Calculated properties

We ran DFT (r2SCAN) on monoclinic (P21/c) ZrO2 where Y and Sc occupy 3.12% and 3.12% of the cation sites and compensating vacancies occupy 1.56% of the O sites (0 GPa, Zr30YScO63 quasirandom supercell, single configuration) (remark: not checked against measurements) and found that its shortest pseudocubic lattice parameter is 5.167 Å, its intermediate pseudocubic lattice parameter is 5.231 Å and its maximum pseudocubic lattice parameter is 5.329 Å.
When monoclinic (P21/c) Hf0.5Zr0.5O2 with Mg on 6.25% of the cation sites and compensating vacancies on 3.12% of the O sites (clamped to the polar phase's (001) plane at 0% biaxial strain, in its own lowest orientation, one quasi-random Hf15Zr15Mg2O62 cell) is calculated with DFT (PBEsol) (remark: not checked against measurements), the shortest pseudocubic lattice parameter is 5.040 Å, the intermediate pseudocubic lattice parameter is 5.214 Å and the maximum pseudocubic lattice parameter is 5.280 Å.